Computed values

GeNTi₃ (space group Cmcm), neutral N vacancy, 30-atom cell by r²SCAN -> average outward displacement of the defect's nearest neighbors 0.046 Å, largest host-atom relaxation distance 0.128 Å
C₅HfNbTi₃ (space group I4mm), neutral C vacancy (next to 6 Ti), 50-atom cell, from the pure elements by r2SCAN-L (remark: doubtful: it includes the strain energy of another functional's geometry) -> formation energy E_f 1.1 eV
In₄SSe₃ (space group R3m), Sn substitutional on In (site 1 of 4), 1 in 16 by HSE06+D3(BJ) (remark: doubtful: it includes the strain energy of another functional's geometry) -> substitutional energy 1.5 eV
InNi₃S₂Sn (space group R3̄m), neutral In vacancy, 28-atom cell, from the pure elements by r²SCAN (remark: doubtful) -> formation energy E_f 1.5 eV
(1 0 0)-oriented Cl₅NiRb₂ surface (space group I4mm), 7.0 Å film by GGA-PBEsol -> magnetic moment per atom 0.1 μ_B/atom
B₂Rh₅Sc₂Si (space group P4/mbm), Ge substitutional on Si, 1 in 4 by PET-MAD-S 1.6 (machine-learned potential) -> substitutional energy 0.5 eV
Cd2Zn4S3Se3 (space group P3m1), neutral S interstitial, 48-atom cell, from the pure elements by optB88-vdW (remark: doubtful: it includes the strain energy of another functional's geometry) -> formation energy E_f 1.5 eV
AlNi₄ (space group C2/m), Pb substitutional on Al, 1 in 6 by r²SCAN -> unit-cell parameter a 7.881 Å, b lattice parameter 3.596 Å, c lattice constant 5.569 Å, average distance from the impurity site to the 12 nearest atoms 2.601 Å, relative change in mean atomic volume 2.928 %
Ni₃PdPt (space group Pm) by MACE-MPA-0 (machine-learned potential) -> bulk modulus K 197 GPa
ZnWS4 (space group C2/c) by r2SCAN+rVV10 -> unit-cell parameter a 7.393 Å, b lattice parameter 16.35 Å, c lattice constant 5.620 Å, volumetric mass density 4.822 g/cm3, average nearest-neighbor distance 2.279 Å, lattice angle β of the conventional cell 130.0 deg
LaPt2Ge (space group Pnma), (110) surface, 7.7 Å film by HSE -> D(E) averaged from about 0.2 eV below to about 0.2 eV above EF 0.371 states/eV per atom
Ir, substitutional Co, 1 in 27 by GGA-PBEsol (remark: doubtful) -> total spin moment ms of the cell 1.224 Bohr magnetons, largest local magnetic moment (spin contribution) 0.791 Bohr magnetons